Simulation summary

Within LDA, trigonal ordered MoSe0.25Te1.75 (P3m1, no. 156) (+1.5% biaxial strain in the (0001) plane) (remark: doubtful: the gap is so narrow that the bands may be crossed or inverted) is found to have a calculated minimum direct band gap of 0.538 eV. orthorhombic dicalcium silicide was studied in GGA-PBEsol, where its mean atomic volume equals 26.6 Å^3/atom.